Simulation summary

According to r2SCAN meta-GGA, La4NS3 [#65] has a resistivity × MFP, worst axis of 26.3 ×10⁻¹⁶ Ω m².